First-principles data

[rSCAN] trigonal tellurium, (10-11) surface plane, 9.5 Å film: EA = 4.55 eV [observed: Te (P3121): electron affinity 4.6 eV]
[LDA] TiNbN2 (I4_1/amd, tetragonal): electronic density of states near the Fermi level (within about 0.2 eV) = 0.454 states/eV per atom
[optB88-vdW] pentatantalum trisilicide (Fmmm, orthorhombic): electronic density of states near the Fermi level (within about 0.4 eV) = 0.346 states/eV per atom
[PET-OMat-S (machine-learned potential)] zinc telluride (F-43m, cubic), (110) surface plane, 10.6 Å film: surface formation energy = 0.24 J m⁻² [observed: surface energy 0.56 J/m² ((110) face, fracture energy, fracture experiments)]
[PET-OMat-S+D3(BJ) (machine-learned potential)] zirconium titanate (P2/c, monoclinic), (001) surface plane, 5.2 Å film: surface formation energy = 1.21 J m⁻²
[PBEsol] AuMnSn (F-43m, cubic), Zn_Mn center, 25% Zn: unit cell dimension a = 6.266 Å, ⟨d_NN⟩ (dopant site, 4-fold coordination) = 2.715 Å, per-atom volume change ΔV/V_0 = 0.211 %
[PBE] MnP-type NiSi (Pnma): electronic density of states near the Fermi level (within about 0.2 eV) = 0.261 states/eV per atom
[PBE] gallium monoarsenide (I-4m2, tetragonal), V_As (q = 0) center, under +1% of biaxial strain in the (001) plane, 32-atom cell: average displacement of first-nearest-neighbor atoms away from the defect site = -0.071 Å, largest host-atom relaxation distance = 0.519 Å
[SevenNet-l3i5 (machine-learned potential)] Ni2GaBi (Pmc2_1, orthorhombic): E_f = -0.10 eV per atom
[PBEsol] InGaSe2, two-dimensional structure: average two-dimensional elastic modulus E_2D = 58.55 N/m
[PBE+D3] GeSiO4 (Cmmm, orthorhombic), (010) surface plane, 6.2 Å film (remark: doubtful: it includes the strain energy of another functional's geometry): surface formation energy = 0.98 J m⁻²
[PBE] Ag2Mg2CO (R3m, rhombohedral), under -0.8% of biaxial strain in the (0001) plane (on the ordered crystal's own axes): electronic density of states near the Fermi level (within about 0.4 eV) = 0.291 states/eV per atom
[PBE] SiGe (C2/c, monoclinic), (001) surface plane, 8.3 Å film, hydrogen-capped: EA = 3.52 eV
[r2SCAN+rVV10] NbW2MoS8 (P-6m2, hexagonal), V_W (q = 0) center, 36-atom cell, from the pure elements (remark: doubtful: it includes the strain energy of another functional's geometry): defect formation enthalpy ΔH_f = 6.05 eV
[PBE] Nb2AsP (Imm2, orthorhombic) (remark: doubtful): electronic density of states near the Fermi level (within about 0.2 eV) = 0.195 states/eV per atom
[r2SCAN] A-type gadolinium sesquioxide, N_O center (4-fold site), 16.7% N (remark: doubtful): total magnetization of the cell = 27 μB, largest single-site spin moment (m_max) = 6.749 μB
[HSE06] NbVO5 (Cc, monoclinic): computed largest energy gap near the Fermi level = 3.415 eV, computed gap between the highest occupied and lowest unoccupied levels = 3.415 eV
[MACE-MPA-0+D3(BJ) (machine-learned potential)] In2Ga3As5 (Cm, monoclinic): incompressibility = 62 GPa
[rev-vdW-DF2] W2SSe3 (C2/m, monoclinic), two-dimensional structure, 1 layer (remark: doubtful): IP = 5.60 eV
[r2SCAN] LaThIr6B4 (P6/mmm): volume = 13.9 Å³/atom
[PBEsol] CaCdNi5Zn5 (P3m1, trigonal): density = 7.494 g/cm^3, nearest-neighbor distance averaged over all atoms = 2.512 Å, unit cell dimension a = 4.923 Å, cell length c = 8.159 Å, mean separation ⟨d⟩ between calcium and its 19 closest neighbors = 3.099 Å, mean separation ⟨d⟩ between cadmium and its 19 closest neighbors = 3.112 Å
[PBEsol] Ge2Si (P3m1), neutral Si vacancy (site 4 of 4), 36-atom cell, Si-rich (remark: doubtful): defect formation enthalpy ΔH_f = 2.07 eV
[r2SCAN] Ta3NbO10 (Pm, monoclinic): computed band gap E_g = 3.30 eV
[PBEsol] BaFe2P2 (I4/mmm, tetragonal): electronic density of states near the Fermi level (within about 0.2 eV) = 0.494 states/eV per atom